Calculated properties

With DFT (PBEsol), we obtain for the (010) surface of La6PtSe5 (C2/m) (19.1 Å thick film) a surface formation energy of 1.0 J m⁻².
Calculations on the (101) surface of Hf5SnSb2 (I4/mcm) (10.0 Å thick film) with HSE06 hybrid DFT yield a WF of 3.9 eV.